First-principles data

Crystal	Space group	Case	Theory	Remark	Result
MoN	P6_3/mmc	neutral vacant molybdenum site (site 1 of 2), supercell of 32 atoms, under molybdenum-rich conditions	PBE	doubtful: it includes the strain energy of another functional's geometry	energy of formation 0.94 eV
TlBiTe2	R-3m	-	SevenNet-0 (machine-learned potential)	-	formation enthalpy -0.34 eV per atom
BaPbZr2O6	Pmm2	neutral vacant oxygen site (6-fold site), 30-atom simulation cell, with respect to the elemental phases	PBE	-	energy of formation 6.31 eV
TiSn2S3Se3	P3m1	Bi substituting for Sn (site 2 of 2), 1 in 8	PBEsol	-	theoretical gap between the highest occupied and lowest unoccupied levels 0.000 eV